DFT results

At the r²SCAN level, TaTc3C [Pm-3m] shows a calculated band gap of 0.00 eV.

According to r²SCAN, CsLiGeF₆ [Imma, orthorhombic] has a calculated band gap of 4.40 eV.

At the HSE level, Mg₃IBr₅ [P31m, trigonal] shows a calculated band gap of 5.29 eV.

At the HSE06+D3 level, Nb₂O₃I₄ [C2, monoclinic] shows a calculated band gap of 1.41 eV.

At the r2SCAN+rVV10 level, elpasolite Cs₂NaYBr₆ [Fm3̄m, cubic] shows a calculated band gap of 4.69 eV.

At the r²SCAN level, NaHfI₅ [Fddd, orthorhombic] shows a calculated band gap of 2.36 eV.

At the HSE level, calcium indium sulfide (CaIn₂S₄) [R3̄m, rhombohedral] shows a calculated band gap of 1.53 eV. Measurements on CaIn2S4 (Fd-3m) find an optical gap of 2.03 eV (powder, direct, hydrothermal microspheres, UV-Vis DRS Tauc plot).

According to DD-r2SCANH with spin-orbit coupling, Ba₂InPaO₆ [Fm3̄m, cubic] has a calculated band gap of 5.86 eV.

According to HSE, Na2Ga2As2O [R3m] has a calculated band gap of 1.53 eV.

At the r²SCAN level, Ba2GaSn3H [P3m1] shows a calculated band gap of 0.13 eV.

According to r²SCAN, MnCoIrGe [P4/nmm, tetragonal] has a calculated band gap of 0.00 eV.

At the r²SCAN level, Li₃Cu₄ [P3̄, trigonal] (NSP calculation) shows a calculated band gap of 0.00 eV.